Simulation summary

## ordered Ge1.5Sn1.5Pb (#5)
r²SCAN results
remark: doubtful: the cell and its end members may not have kept one structure
Ge3Sn5–Ge3Pb5 mixing energy (Fmm2 endmembers as reference): 13.13 meV/atom